| Crystal | Space group | Case | Method | Result |
|---|---|---|---|---|
| monoclinic C7Nb10 | C2/m | Se as a dilute alloying solute | r2SCAN | ΔH_sol(Se on C site) 1.45 eV; ΔH_sol(Se on C site) at saturation 3.03 eV; volume change per Se atom substituting for C 12.0 Å^3 |
| monoclinic KNdO3Pd | C2/m | - | r2SCAN | ε∞ (r2SCAN) 5.10 |
| rhombohedral O13Sc2Zr5 | R3 | - | DD-r2SCANH with spin-orbit coupling | DD-r²SCANH direct–fundamental gap difference Eg,dir − Eg 0.11 eV |
| monoclinic O9Ru3Sr(010) | P21/m | - | r2SCAN | γ_surf 0.87 J m⁻² |
| cubic ordered Ba0.125Ca0.875F2 | Fm-3m | - | PBE0 | E_f -4.06 eV per atom |
| tetragonal BaIn3Zn | I4mm | - | r2SCAN | incompressibility 44 GPa |
| Sc2Mg3Co | P4/mmm | (103) surface | r2SCAN | vacuum work function 3.73 eV |
| orthorhombic Ca2O3Sc | Immm | - | r2SCAN+rVV10 | incompressibility 142 GPa |
| trigonal CdO6Sb2 | P-31m | - | HSE06 with spin-orbit coupling where it matters, over all directions | CBM effective mass 0.28 m_0 |
| monoclinic O64Si31Sn | C2 | - | r2SCAN | E_f -2.96 eV per atom |
| Bi2MoO6 | Aea2 | Pb on Bi's site | the study of a defect (r2SCAN, along one configuration coordinate) | Huang-Rhys factor of the defect 16.4; room-temperature linewidth of the acceptor emission band 0.591 eV |
| monoclinic AgO6TlV2 | C2/c | - | HSE06 | clamped-ion dielectric permittivity ε(∞) 3.87; min ω_opt(Γ) 24 1/cm; highest Γ-point phonon frequency including LO–TO splitting 1016 1/cm |
| cubic BaO6SnSrZr | F-43m | - | PBE0 | volume per atom 14.0 Å3/atom |
| tetragonal Pd2SrY(111) | P4/mmm | - | r2SCAN+rVV10 | γ_surf 1.08 J m⁻² |
| monoclinic O6Pb3Ti | C2/m | - | r2SCAN+rVV10 | incompressibility 157 GPa |
| MgHf4N5 | I4/m | (001) surface | r2SCAN | γ_surf 1.68 J m⁻² |